{"compound": "ZrPtSi", "space_group": "Pnma", "system": "+0.75% shear strain between [100] and [001]", "method": "PBE", "average nearest-neighbor distance [Å]": 2.587, "shortest bond length from Zr to its first coordination sphere [Å]": 2.772, "longest Zr–X distance (X = first-shell neighbor) [Å]": 3.514}
{"compound": "In3GaSbAs3", "space_group": "Pm", "system": "-2.25% biaxial strain in the (001) plane, other dimensions held", "method": "PBE", "average nearest-neighbor distance [Å]": 2.587, "shortest bond length from As to its first coordination sphere [Å]": 2.487, "longest As–X distance (X = first-shell neighbor) [Å]": 2.723}
{"compound": "VCuKN2", "space_group": "P-4m2, #115", "system": "-1.5% biaxial strain in the (001) plane, other dimensions held", "method": "PBEsol", "average nearest-neighbor distance [Å]": 2.117, "shortest bond length from N to its first coordination sphere [Å]": 1.964, "longest N–X distance (X = first-shell neighbor) [Å]": 1.964}
{"compound": "Cs3Cu8Se6", "space_group": "C2/m", "system": "+1% biaxial strain in the (001) plane, other dimensions held", "method": "PBEsol", "average nearest-neighbor distance [Å]": 2.589, "shortest bond length from Cu to its first coordination sphere [Å]": 2.351, "longest Cu–X distance (X = first-shell neighbor) [Å]": 3.040}